First-principles data

| crystal | case | method | remark | ¹⁷⁷Hf HFC principal value A<sub>ii</sub> (lowest in magnitude) [MHz] | principal component of A(¹⁷⁷Hf) with the second-largest magnitude [MHz] | largest-magnitude principal value of the ¹⁷⁷Hf hyperfine tensor [MHz] |
|---|---|---|---|---|---|---|
| m-HfO<sub>2</sub> | niobium replacing hafnium, charge -1, spin 1, about C1 symmetry, nucleus: Hf with 7 O at 2.06 to 2.25 Å, 3.38 Å from the atom with the most spin | HSE06 hybrid DFT | hardly checked against measurements for such a metal; the isotropic part lacks core polarization | 3.00 | 3.27 | 3.70 |